Calculated properties

Calculations on lithium metatitanate (Li₂TiO₃) (#36) with r²SCAN yield a magnetization M of 0.0 Bohr magnetons per atom. With r²SCAN, we obtain for Ba₃Dy₄O₉ (#146) (remark: 4f moments left out) a magnetization M of 0.0 Bohr magnetons per atom.